Calculated properties

Formula	System	Functional	Remark	Intrinsic activation energy (relative to the adsorbed reactant) [eV]	ΔETS (relative to the separated reactants) [eV]
OH-covered SiO2 (101) surface (α-cristobalite model) with 4.9 (Si-O)3Si-OH groups per nm²	etch step (*O)SiF3 + HF(g) + HF(g) → *OH + HF(g) + SiF4(g) (HF breaking the last Si-O back bond, with a second HF as the proton's relay; once the site has reacted with 2 HF), 1.63 nm² slab cell	ωB97M-V//r2SCAN+rVV10	r2SCAN+rVV10 missed its lab check on barriers; a higher saddle may lie on the way; the saddle covers only a later part of the step	1.40	0.25